First-principles data

Compound  Symmetry  Case  Theory  Result
AuGeAs2  C2/m  -  hybrid DFT (HSE06)  N(E) within ~0.2 eV of E_F 0.255 states/eV per atom; average v_F 10.29 10⁵ m/s
AuAg2 intermetallic  C2/m, #12  -1.5% biaxial strain in the (001) plane  DFT (r2SCAN)  distance from silver to the furthest atom in its first coordination sphere 2.944 angstrom; out-of-plane strain normal to (001) 1.891 %
ScGa2AlN4  P-4m2  -1% biaxial strain in the (110) plane  PBE0  theoretical band-gap energy 4.2 eV
LaYH4 (lanthanum yttrium hydride)  P4/mmm, #123  1 + 1 superlattice  BEEF-vdW  ρλ figure of merit for c-axis transport 17.97 10⁻¹⁶ Ω m²
Pb2Zn3CdO6  C2  -  DFT (r2SCAN)  CBM effective mass 0.87 m0
MgRuCoSi (magnesium ruthenium cobalt silicide)  F-43m, #216  -  DFT (r2SCAN)  N(E) within ~0.2 eV of E_F 0.389 states/eV per atom; average v_F 5.952 10⁵ m/s; intraband plasma frequency ω_p (isotropic average) 5.789 eV; orientation-averaged ρλ product 10.36 10⁻¹⁶ Ω m²
TiPt8  I4/mmm  -  DFT-PBEsol  enthalpy of formation -0.5 eV per atom
SrBeSbH  P3m1, #156  -  SOGGA11  enthalpy of formation -0.6 eV per atom